Computed values

Calculations on MgWB₄ (space group P6/mmm, No. 191) with r2SCAN yield a net magnetic moment μ of 0.00 μ_B/atom.
With r2SCAN, we obtain for Co₄CuC₄ (space group P3̄m1, No. 164) a volume per atom of 11.0 Å^3/atom.